| crystal | space group | method | magnetization M [Bohr magnetons per atom] |
|---|---|---|---|
| rhombohedral Cs4CdP2 | R-3m | r2SCAN+rVV10 | 0.00 |
| monoclinic Be(OH)F | Cc | GGA-PBEsol | 0.00 |
| K2GeI4 | Pba2 | GGA-PBE | 0.00 |
| orthorhombic Y5AlGe2 | Cmcm | r²SCAN | 0.00 |
| orthorhombic lithium indium disulfide | Pmc21 | r²SCAN | 0.00 |
| BiOF | Pbcm | r2SCAN+D4 | 0.00 |
| hexagonal Ti2B2N | P63/mmc | r²SCAN | 0.00 |
| orthorhombic Rb2PtSe2 | Immm | r2SCAN+rVV10 | 0.00 |
| monoclinic CuGaBr2Cl2 | C2 | r2SCAN+D4 | 0.00 |
| hexagonal ScNb2B6 | P6/mmm | GGA-PBEsol | 0.00 |
| hexagonal ScRuSi | P-62m | r²SCAN | 0.00 |
| monoclinic beryllium carbonate | P21 | r2SCAN+rVV10 | 0.00 |
| monoclinic Li5NiCuSi2 | P21/m | r²SCAN | 0.00 |
| hexagonal PdPt3 | P63/mmc | r²SCAN | 0.00 |
| orthorhombic OsTeS | Pmn21 | r²SCAN | 0.00 |
| rhombohedral Rb2LuInF6 | R-3 | r2SCAN+rVV10 | 0.00 |
| La2C2S | C2/m | GGA-PBEsol | 0.00 |
| HgIO3 | P-1 | r2SCAN+rVV10 | 0.00 |
| Na8HfMo6O24 | P21/c | r²SCAN | 0.00 |
| tetragonal KCdP | P4/nmm | r2SCAN+rVV10 | 0.00 |
| Ba3Co(CN)3 | P63/m | r²SCAN | 0.00 |
| trigonal Sn3TeI2Br2 | P-3m1 | r2SCAN+rVV10 | 0.00 |
| orthorhombic In3IBr2 | Cmcm | r2SCAN+rVV10 | 0.00 |
| CdI2-type palladium ditelluride | - | GGA-PBEsol | 0.00 |